DFT results

HfMoPt₈ (space group P1̄, triclinic) by PET-MAD-S 1.6 (machine-learned potential) (remark: without LO-TO splitting) => highest zone-center phonon frequency 172 cm⁻¹